According to LAK on r²SCAN geometries, a Ga atom (bonded to 5 O; to 4 O without the defect; 2.49 Å from the defect) at interstitial H (charge -1; as a hydroxyl; nearest metals Ga at 2.5 Å, Ga at 2.5 Å, Ga at 2.5 Å, In at 2.5 Å and Ga at 3.1 Å) in non-crystalline In-Ga oxide of metal composition In:Ga = 1:1 (remark: such values missed their lab check; a learned potential made the glass; metals trap two of the electrons, and in HSE06 such forms are almost never as stable as charge +1; includes a lasting rearrangement of the glass) has a quadrupole coupling C_Q of ⁷¹Ga of 11.5 MHz.
According to r²SCAN ΔSCF on r²SCAN+rVV10 geometries, an N atom (bonded to N, and to Si and Ni of the surface) of intact adsorbed N2O on NiSi(010) (clean surface, Pnma indexing, b = shortest axis) (surface coverage 0.89 nm⁻²) (remark: its lab check passed, but had no case like this; the thin slab distorts; the surface is metastable, as it has a lower form; at best metastable, as a reacted form is lower; a bond of the surface opens) has a core-level N 1s binding energy (from the Fermi level, calibrated to one measured line) of 397.73 eV.
At the r2SCAN meta-GGA level, Ge-doped GaN (P63mc, 2.08% of Ga sites substituted, 9.2×10²⁰ cm⁻³) (neutral dopants arranged periodically, fixed undoped r2SCAN cell, without spin-orbit interaction) (remark: the same calculation in HSE06 missed its lab check) shows a theoretical change in the band gap (undoped host with as many electrons in jellium) of -0.017 eV, a rise of the absorption edge (undoped host with as many electrons in jellium) of 1.316 eV, an optical effective mass (undoped host with as many electrons in jellium) of 0.419 m_e and a unscreened plasma energy (undoped host with as many electrons in jellium) of 1.73 eV.
At the r²SCAN+rVV10 level, an interstitial proton attached to O at the 180° domain wall lying in the (010) plane of the polar o-phase (Pca2₁) of ZrO2 (+1 charge state, 3-coordinated O site, defect position (0.25, 0.75, 0.25) in the nonpolar parent cell, 1 defect/54 Å² of wall, tetragonal mode changing sign across the wall with polar layers in register, local Pbca structure) (remark: not checked against measurements; uncorrected for its images' field, which can attract the wall) shows a binding energy to the wall (positive if they attract) of 0.017 eV and a size of its energy difference between the two domains of 0.001 eV.
At the r²SCAN+rVV10 level, the reaction GeH3CH3(g) → GeH2CH3* + H* (dissociative adsorption) at two bonded surface atoms (bare Si and bare Si) on Si(110) surface with all other surface sites capped by H (slab model with a 1.25 nm² lateral cell) (remark: not checked against measurements) shows an adsorption energy before reaction (negative if bound) of -0.57 eV and a reaction energy (from the separated reactants to the product) of -2.46 eV.
According to harmonic transition-state theory on RPBE//rev-vdW-DF2, the reaction SiH3N(CH3)2* → N(CH3)2* + SiH3* on Si-terminated PtSi(011) (axes b < a < c) has a log10 of the forward rate constant in s⁻¹ (200 °C) of 7.4, a log10 of the forward rate constant in s⁻¹ (300 °C) of 8.3, a log10 of the forward rate constant in s⁻¹ (400 °C) of 9.0, a log10 of the backward rate constant in s⁻¹ (300 °C, per site at unit coverages) of -2.9 and a log10 of the reaction probability per collision from the gas (300 °C) of -7.8.
According to PBE0-D3(BJ), gaseous [Pb(NH2)2]2 has a dipole moment of 2.34 D, a HOMO energy of -5.88 eV, a theoretical HOMO-LUMO gap of 4.90 eV, a zero-point energy of 268.1 kJ/mol, a standard entropy at 298 K of 450 J/(mol K) and a harmonic wavenumber of the strongest infrared band of 371 cm-1.
At the rev-vdW-DF2 level, CH2CHOH adsorbed on Mo(110) shows a zero-point energy change on adsorption of -0.03 eV, a net Bader charge on the adsorbate of -0.75 e, a work function change on adsorption (one adsorbate per 1.12 nm²) of -0.52 eV and a highest harmonic wavenumber of the adsorbate of 3529 cm-1.
According to r²SCAN+rVV10, the reaction H* + H* → H2(g) (recombinative desorption) at neighbouring atoms of two dimers in one row (Si-H and Si-H) on otherwise clean Si0.75Ge0.25(001)(2×1) (slab model with a 2.41 nm² lateral cell) (remark: one random arrangement of the alloy) has a H-H distance at the transition state (a bond that the reaction forms) of 0.89 Å, a Si-H distance at the transition state (a bond that the reaction breaks, shorter of two) of 1.93 Å, a Si-H distance at the transition state (a bond that the reaction breaks, longer of two) of 2.02 Å and a lower bound on the transition state's imaginary frequency of 308 cm-1.
According to transition-state theory on optB88-vdW//r²SCAN+rVV10, the reaction O-H* + HBpin → O-B(pin)* + H2 (HBpin = pinacolborane) on a-Al2O3 with a surface OH coverage of 7.2 per nm² (at a gas pressure of 10 Pa, in a 1.11 nm² simulation cell) (remark: r2SCAN+rVV10 missed its lab check on sticking probabilities; a higher saddle may lie on the way; one patch of a glass that a learned potential made; other bonds change too; the slab has a lower form) has a log10 of the reverse rate constant in s⁻¹ (250 °C) of -3.6 and a log10 of the reaction probability per collision (250 °C) of -1.3.
At the HSE06 hybrid DFT level, P21/c Hf0.5Zr0.5O2 with 6.25% of the cations replaced by Co, charge-balanced by O vacancies at 3.12% site concentration (fully relaxed, single Hf15Zr15Co2O62 SQS) shows a mean static permittivity (at fixed strain) of 17.6, a lowest principal static permittivity (at fixed strain) of 15.2, a middle principal static permittivity (at fixed strain) of 18.5 and a highest principal static permittivity (at fixed strain) of 19.3.
At the r²SCAN-D4//ωB97X-D3(BJ) level, the Co⁺ + NH2 + 2e⁻ product channel in the electron ionization of gas-phase Co(NH2) (remark: not checked against measurements) shows a thermochemical threshold energy at 0 K of 10.76 eV.
At the harmonic transition-state theory on rev-vdW-DF2 level, the reaction Ti(N(CH3)2)* → Ti(CH3NCH2)* + H* on Si/Ti-terminated Ti5Si3(0001) (remark: this method missed its lab check on barriers; the program warned about an electronic state) shows a log10 of the forward rate constant in s⁻¹ (200 °C) of 13.0, a log10 of the forward rate constant in s⁻¹ (300 °C) of 13.1, a log10 of the forward rate constant in s⁻¹ (400 °C) of 13.1 and a log10 of the backward rate constant in s⁻¹ (300 °C, per site at unit coverages) of -1.4.
According to optB88-vdW//rev-vdW-DF2, Al(N(CH3)2)2Br* on Al-terminated Al3Ta(110) (remark: the same calculation in rev-vdW-DF2 missed its lab check on binding energies) has a harmonic free energy of adsorption at 10 Pa (200 °C) of -1.57 eV, a harmonic free energy of adsorption at 10 Pa (300 °C) of -1.25 eV and a harmonic free energy of adsorption at 10 Pa (400 °C) of -0.93 eV.
At the DD-r²SCAN level, indium incorporated on the tin sublattice (In_Sn) in rutile tin(IV) oxide (minimum-energy configuration at every charge state) (remark: not checked against measurements) shows a relaxation volume (charge 0) of 5.6 Å³.
At the r²SCAN+rVV10 level, a slab model of the tetragonal ZrO2 (001) surface (P42/nmc, free-standing, 7 cation layers) (indexed with a = 3.6 Å, b = 3.6 Å, c = 5.2 Å, no adsorbates) (remark: not checked against measurements) shows a mean bond length in cation layer 1 (counted from the surface, mean of both faces) of 2.055 Å, a mean bond length in cation layer 2 (counted from the surface, mean of both faces) of 2.118 Å, a mean bond length in cation layer 3 (counted from the surface, mean of both faces) of 2.140 Å and a mean bond length in cation layer 4 (counted from the surface, mean of both faces) of 2.145 Å.
At the rev-vdW-DF2 level, flake-C10 adsorbed on Ru(10-15) (flake-C10: two fused rings of six bare carbon atoms) shows a net Bader charge on the adsorbate of -2.23 e, a work function change on adsorption (one adsorbate per 1.69 nm²) of 0.14 eV and a highest harmonic wavenumber of the adsorbate of 1251 cm-1.
According to r²SCAN+rVV10//rev-vdW-DF2, the reaction SiH3* → SiH2* + H* on Si-terminated TaSi2(10-12) (remark: not checked against measurements) has a reaction energy (each species adsorbed separately) of -0.38 eV.
According to PBEsol (partly with r²SCAN force constants) + T-matrix and Boltzmann transport, Hf on In's site in bixbyite In2O3 in Ia-3 (C2-symmetric In site, charge +1, no free-carrier scattering, 1e20 defects/cm³, 300 K, relaxation-time approximation) (remark: the same calculation in r2SCAN missed its lab check on dopants that give free carriers; the defect's scattering is probably a little low) has a phonon frequency (below which 50% of the heat is carried) of 1.5 THz and a phonon mean free path (below which 50% of the heat is carried) of 120 nm.
At the r²SCAN+rVV10 level, a vacuum-separated HfO2 (111) slab containing 5 cation planes and constructed from the non-centrosymmetric orthorhombic structure (space group Pca2_1) (polar axis ∥ c, O→N substitution on the (+) face and H⁺ added on the (−) face, 1 each per cell (45 Å²)) (remark: not checked against measurements; sensitive to the arrangement of H) shows a vacuum level at the polarization's positive face minus that at its negative face of 0.37 eV and a change in ionisation energy from the bare film (from the bulk band edge, mean of both faces) of -0.70 eV.
According to r²SCAN with HSE06 band edges, a substitutional boron atom (B_Ge) in germanium (under the most favourable growth conditions for the dopant, Δμ_B = -0.02 eV and Δμ_Ge = 0 eV relative to the elemental phases) (remark: an unsure finite-size correction; not checked against measurements) has a formation energy with Fermi level at valence band top (charge -1) of 1.09 eV and a formation energy with Fermi level in mid gap of 0.71 eV.
According to r²SCAN+rVV10//rev-vdW-DF2, SiH3F adsorbate on IrSi(011) with Si termination, indexed with axes b < a < c (remark: the same calculation in rev-vdW-DF2 missed its lab check; some starts fell apart, so it may be short-lived) has an adsorption energy (negative if bound) of -0.37 eV and a formation energy (against HF(g), SiH4(g) and H2(g)) of -1.52 eV.
At the RPBE + dilute-defect thermodynamics level, Al2Lu intermetallic in Fd-3m (Al excess of 0.2 at.%) (remark: the same calculation in r2SCAN missed its lab check on diffusion in compounds) shows an effective activation energy at 300 °C of diffusion by the Al vacancy, formation plus migration of 2.64 eV, an effective activation energy at 300 °C of diffusion by the Lu vacancy, formation plus migration of 1.52 eV, an effective activation energy at 300 °C of diffusion by the Al antisite-vacancy pair, formation plus migration of 2.00 eV, an effective activation energy at 300 °C of diffusion by the Lu antisite-vacancy pair, formation plus migration of 5.60 eV, an effective activation energy at 300 °C of diffusion by the divacancy, formation plus migration of 3.16 eV and an effective activation energy at 300 °C of diffusion by the Al interstitial, formation plus migration of 3.39 eV.
According to ωB97M-V/SMD//B3LYP-D4, the aqueous reaction SiF3-N(SiH3)2 + HF + HCl (Si–N cleavage, silicon nitride cluster model) (associative reaction path, 1 M etchant as a preformed complex, 3 added explicit waters) (remark: this method missed its lab check; ωB97M-V's Si-N barriers are far below those from measured etch rates) has a Gibbs energy barrier at 25 °C (largest rise from the reactants or any minimum reached first) of 40.2 kJ/mol and a log10 of the Eyring rate per bond in s⁻¹ (25 °C, 1 mol/L of preassociated etchant) of 5.8.
According to DFT (PBEsol), Ir substituting for Al at the metastable form of the coincidence interface of IrAl(110) with O-terminated α-quartz SiO2(0001) (1.27 nm² per antisite atom, 10:6 surface unit cells, rotation angle 0°, misfit strains of 1.4% and -0.6% taken up by SiO2) (remark: the same calculation in r2SCAN missed its lab check; an idealized interface, with no sites tried inside the SiO2; the partner has distorted; the clean interface may be only metastable; the conductor would break within itself first; the fracture surfaces are metastable; the bare oxygen-rich face may have a lower form) has a Rice-Wang change in the work of separation per antisite atom (negative if embrittling) (antisite atom on the IrAl fracture surface) of -0.68 eV.
According to scalar-relativistic r²SCAN, an isolated pair of neutral He and Sc atoms (lowest electronic state found, spin-unrestricted) (remark: spin-contaminated, so the true ground state's may differ) has a net number of unpaired spins (2 Å apart) of 1, a net number of unpaired spins (2.2 Å apart) of 1, a net number of unpaired spins (2.4 Å apart) of 1, a net number of unpaired spins (2.6 Å apart) of 1, a net number of unpaired spins (2.8 Å apart) of 1 and a net number of unpaired spins (3 Å apart) of 1.
According to r2SCAN meta-GGA, an In atom (bonded to 5 O; 3.58 Å from the defect) at an O vacancy holding one H (charge -1; as H on metal; the missing O was bonded to 2 In and 1 Ga; nearest metals In at 1.8 Å, Ga at 2.1 Å, In at 2.4 Å, In at 3.5 Å and Ga at 3.5 Å) in amorphous InGaZnO4 quenched at 270 K/ps (remark: such values missed their lab check, which had only other elements; a learned potential made the glass; it may ionize in a larger cell; metals trap two of the electrons, and in HSE06 such forms are almost never as stable as charge +1) has a quadrupole coupling C_Q of ¹¹⁵In of 211 MHz and a field-gradient asymmetry η of 0.39.
At the ωB97M(2)//PBE0-D3(BJ) level, the gas-phase reaction As(iPr)Cl2 → AsCl2 + iPr shows a bond dissociation enthalpy at 298 K of 257.2 kJ/mol.
At the HSE06 on r²SCAN geometries level, an O atom (bonded to 1 In and 3 Zn; 3.16 Å from the defect) at an O vacancy (charge +2; the missing O was bonded to 3 In and 1 Zn; nearest metals In at 2.4 Å, Zn at 2.5 Å, In at 2.6 Å, In at 2.6 Å and In at 3.4 Å) in amorphous mixed oxide of indium, gallium and zinc in the atomic proportions 2:1:1 (remark: such values missed their lab check; a learned potential made the glass) shows a quadrupole coupling C_Q of ¹⁷O of -4.16 MHz.
According to r²SCAN+rVV10//rev-vdW-DF2, the reaction Al(Me-amd)* → Al* + Me-amd* on Ni(111) (Me-amd: N,N'-dimethylacetamidinate) (remark: this method puts whole depositions too far uphill) has a reaction energy (each species adsorbed separately) of 0.67 eV.
At the RPBE-D3//r²SCAN+rVV10 level, atomic H adsorbed on Si0.5Ge0.5(100), with OH on each dimer's Si and H on its Ge, on alternate sides of the row (coverage 0.82 per nm²) (remark: not checked against measurements; one random arrangement of the alloy; a bond of the surface opens) shows an adsorption energy (negative if bound) of -1.52 eV and an adsorption energy (against half a free H2 molecule) of 0.77 eV.
At the r²SCAN-D4//ωB97X-D3(BJ) level, the gas-phase dissociation GaHMe → GaH + CH3 (remark: not checked against measurements) shows a bond dissociation energy at 0 K of 1.51 eV.